Simulation summary

Calculations on monoclinic LaBiO4 (C2/c) (+0.5% axial strain in the [010] direction) with HSE06 yield a theoretical smallest direct gap of 2.663 eV, an energy relative to the unstrained cell of 0.044 meV/atom and a uniaxial stress, positive in tension of 0.538 GPa. With PBEsol, we obtain for cubic Cs3SO4H (P-43m) a theoretical smallest direct gap of 2.857 eV. Calculations on monoclinic C10H24P2O4 (C2/m) with mBEEF yield a theoretical smallest direct gap of 3.770 eV. With HSE06+D3(BJ), we obtain for triclinic C6H4F8N2O6 (P-1) a theoretical smallest direct gap of 6.533 eV. Calculations on rhombohedral CdZn3GeO6 (R3m) with HSE06 yield a theoretical smallest direct gap of 1.289 eV. With HSE06, we obtain for monoclinic HfZrGe2O8 (C2/m) a theoretical smallest direct gap of 3.225 eV. With HSE06+D3, we obtain for orthorhombic SbNS2Cl6 (Immm) (P = 4 GPa) a theoretical smallest direct gap of 2.411 eV. Calculations on trigonal Cs2PtF6 (P-3m1) (+2.25% [1-100]/[11-20] shear strain) with B3LYP yield a theoretical smallest direct gap of 5.058 eV. Calculations on triclinic C8H9NSe (P-1) (P = 1.5 GPa) with DD-RSH-CAM yield a theoretical smallest direct gap of 3.671 eV. With LDA, we obtain for triclinic C11H17NSe3 (P1) a theoretical smallest direct gap of 2.420 eV. Calculations on monoclinic SbAs3S4Te2 (Cm) (keeping the SbGa3S4Te2 lattice) with M08-HX yield a theoretical smallest direct gap of 3.186 eV. Calculations on monoclinic C4H9NO4Se (Pc) (+1.6% biaxial strain parallel to (001), zero out-of-plane strain) with DD-r2SCANH yield a theoretical smallest direct gap of 7.397 eV.